Simulation summary

At the r²SCAN level, FeH2V2 (I4/mmm, No. 139) shows a volume of 9.1 Å³/atom.

At the HSE06 level, FO3SnTa (Cc, No. 9) shows a computed least direct gap of 3.16 eV.

According to GW (G₀W₀@r2SCAN), AcTaO4 (Cmc21) has a computed band gap of 5.26 eV.

At the r²SCAN level, B4Li4Ta (P-3m1, No. 164) shows a density of 3.60 g/cm³, an energy above competing phases of 1 meV/atom, a cohesive energy of 4.74 eV/atom and a states at Fermi level of 0.25 per eV per atom.

According to HSE06, P2O5 (Fdd2) has a computed band gap of 7.68 eV. In the lab, P2O5 (amorphous) shows an optical gap of 8.6 eV (UV absorption edge).

According to r2SCAN, quasi-harmonic to first order, B16Li5NdO28 (P1, No. 1) has a mean linear thermal expansion at 300 K by r2SCAN of 5.0 10⁻⁶/K, a mean linear thermal expansion from 300 to 1000 K by r2SCAN of 7.0 10⁻⁶/K, a mean Grüneisen parameter at 300 K by r2SCAN of 0.33 and a thermal pressure coefficient at 300 K by r2SCAN of 0.73 MPa/K.

At the BEEF-vdW level, Br3InPb (R-3, No. 148) shows an energy of formation of -0.90 eV/atom.

At the HSE06 level, HgP2PbSe6 (Pc, No. 7) shows a computed least direct gap of 2.23 eV.